- GeSiO4 [Cc]: GGA-PBE smallest first-neighbour distance of silicon 1.623 angstrom, longest Si bond length in the first coordination shell 1.639 angstrom